Within r2SCAN, Ca3(SO4)3·2H2O (space group C2) is found to have a NN H–O separation of 0.97 Å, a NN S–O separation of 1.47 Å and a NN Ca–O separation of 2.40 Å. Within r2SCAN, HfTaAl6 (space group P4/mmm) is found to have a smallest aluminum–aluminum separation d_min of 2.74 Å, a NN Hf–Al separation of 2.74 Å and a NN Ta–Al separation of 2.74 Å. Within r2SCAN+rVV10, Li4Y3PaTe8 (space group R-3m) is found to have a NN Li–Te separation of 3.00 Å, a NN Y–Te separation of 3.08 Å and a NN Pa–Te separation of 3.11 Å. La10Ga5Br4 (space group I4/mcm) was studied in r2SCAN+rVV10, where its smallest gallium–gallium separation d_min equals 2.82 Å, its NN La–Br separation equals 3.09 Å and its NN La–Ga separation equals 3.09 Å. Within r2SCAN, Sc6NiAg2 (space group Amm2) is found to have a NN Sc–Ni separation of 2.58 Å and a NN Sc–Ag separation of 2.88 Å. Within r2SCAN+U+rVV10, KCuInCl6 (space group C2) is found to have a NN Cu–Cl separation of 2.30 Å, a NN In–Cl separation of 2.45 Å and a NN K–Cl separation of 3.07 Å. LaFeSi2 (space group Cmcm) was studied in r2SCAN, where its NN Fe–Si separation equals 2.34 Å, its smallest silicon–silicon separation d_min equals 2.41 Å and its NN La–Si separation equals 3.17 Å. Within r2SCAN+U, CrPO4·H2O (space group C2/c) is found to have a NN H–O separation of 1.03 Å, a NN P–O separation of 1.52 Å and a NN Cr–O separation of 1.92 Å. Within r2SCAN, La2RhAu2 (space group C2/m) is found to have a NN Rh–Au separation of 2.75 Å and a NN La–Rh separation of 2.89 Å. Within r2SCAN, Ca3Ag2Al7 (space group R-3m) is found to have a NN Ag–Al separation of 2.69 Å, a smallest aluminum–aluminum separation d_min of 2.76 Å, a NN Ca–Ag separation of 3.23 Å and a NN Ca–Al separation of 3.25 Å. Within r2SCAN, ZrBeCd (space group Cmcm) is found to have a smallest beryllium–beryllium separation d_min of 2.11 Å, a NN Be–Cd separation of 2.58 Å and a NN Zr–Be separation of 2.68 Å. Within r2SCAN, Mg2AgAl (space group Cmcm) is found to have a smallest aluminum–aluminum separation d_min of 2.60 Å, a NN Ag–Al separation of 2.63 Å and a NN Mg–Ag separation of 2.76 Å. Within r2SCAN+rVV10, Sr3La2YTe6 (space group C2/m) is found to have a NN Y–Te separation of 3.12 Å, a NN La–Te separation of 3.23 Å and a NN Sr–Te separation of 3.24 Å. Within r2SCAN, Tb2Ti3Ge4 (space group Pnma) is found to have a NN Ti–Ge separation of 2.59 Å, a smallest germanium–germanium separation d_min of 2.66 Å and a NN Tb–Ge separation of 2.85 Å. Sr3Ga3Ge2 (space group Cmcm) was studied in r2SCAN, where its smallest gallium–gallium separation d_min equals 2.39 Å, its NN Ga–Ge separation equals 2.52 Å, its NN Sr–Ga separation equals 3.23 Å and its NN Sr–Ge separation equals 3.24 Å. Within r2SCAN+rVV10, CsLiZrSe3 (space group P21/m) is found to have a NN Li–Se separation of 2.49 Å, a NN Zr–Se separation of 2.60 Å and a NN Cs–Se separation of 3.56 Å.